| Crystal | Symmetry | Case | Method | Remark | Result |
|---|---|---|---|---|---|
| Ag3VSe4 | P-43m | - | HSE12s | - | calculated widest band gap in the vicinity of the Fermi level 1.714 eV; calculated highest occupied to lowest unoccupied eigenvalue gap 1.714 eV |
| MnAl4 | I4/m | (110) surface, 4.4 Å film | DFT-LDA | - | density of states within about 0.2 eV of the Fermi energy 0.541 states/eV per atom; spin polarisation near the Fermi level -13.35 %; highest spin moment of any atom 2.018 Bohr magnetons |
| Mo2Al(10-11) surface | P-3m1 | t_film = 11.0 Å | HSE06 hybrid DFT | - | calculated E_gap 0.00 eV |
| ferroelectric cesium dihydrogen arsenate | - | - | HSE06 hybrid DFT | - | enthalpy of formation -1.44 eV atom⁻¹ |
| Co4Cu | I4/m | - | r2SCAN meta-GGA | - | unit cell dimension a 5.534 Å; c-axis length 3.563 Å; density 9.108 g/cm3; average nearest-neighbor distance ⟨dNN⟩ 2.455 Å; separation of the closest pair of atoms 2.446 Å |
| Ba2Au6ZnGa | R-3m | Cd substituting for Ga, 1 in 4 | HSE06 hybrid DFT | doubtful: it includes the strain energy of another functional's geometry | ΔE_sub 0.92 eV |
| Li2SrSe2 | P-3m1 | neutral Sr vacancy (V_Sr), cell size N_atoms = 30 | SOGGA | doubtful: the moment doesn't fit the electron count, so bands are partly filled on this k-mesh | total magnetic moment per cell 0.501 Bohr magnetons; highest spin moment of any atom 0.041 Bohr magnetons |
| CoCuSn4 | P4/mmm | Ni dopant on a Cu site (Ni_Cu), 1 out of 4 | r2SCAN meta-GGA | - | ΔE_sub -0.72 eV |
| pilsenite (Bi4Te3) | R-3m | Ti substituting for Bi (3-fold site), 1 in 16 | MACE-MPA-0 (machine-learned potential) | - | ΔE_sub 0.96 eV |
| Cu3PSe4 | Pmn21 | Ir substituting for Cu (site 1 of 2), 1 in 12 | r2SCAN meta-GGA | - | calculated highest occupied to lowest unoccupied eigenvalue gap 0.000 eV |
| ordered Sc0.25In0.5Ga0.25N(010) surface | C2/m | t_film = 6.4 Å | DFT (PBEsol) | - | IP 4.67 eV |
| ordered Mg0.5Zn0.5Se | I-42d | Sb dopant on a Mg site (Sb_Mg), 1 out of 8 | r2SCAN meta-GGA | - | unit cell dimension a 5.889 Å; c-axis length 11.55 Å; mean distance between the dopant and its 4 nearest neighbours 2.842 Å; ΔV_atom/V_atom 2.478 % |